{"compound": "TbPtIn5", "space_group": "P4/mmm", "method": "r2SCAN", "shear modulus of elasticity [GPa]": 29, "E [GPa]": 78}
{"compound": "Zr4CuGe", "space_group": "P4/mcc", "method": "r2SCAN", "shear modulus of elasticity [GPa]": 29, "E [GPa]": 80}
{"compound": "LaFe2Al2B", "space_group": "P4/mmm", "method": "r2SCAN", "shear modulus of elasticity [GPa]": 77.6, "E [GPa]": 184}
{"compound": "α-Fe6Ga5", "method": "r2SCAN", "shear modulus of elasticity [GPa]": 66, "E [GPa]": 171}
{"compound": "Li2SiO3", "space_group": "Cmc21", "method": "r2SCAN+rVV10", "shear modulus of elasticity [GPa]": 55, "E [GPa]": 137}
{"compound": "ScIn(BO3)2", "space_group": "R-3", "method": "r2SCAN", "shear modulus of elasticity [GPa]": 82, "E [GPa]": 214}
{"compound": "RbHCl2", "space_group": "I4/mcm", "method": "r2SCAN", "shear modulus of elasticity [GPa]": 8, "E [GPa]": 19}
{"compound": "Hf6Co16Si7", "space_group": "Fm-3m", "method": "r2SCAN", "shear modulus of elasticity [GPa]": 128, "E [GPa]": 319}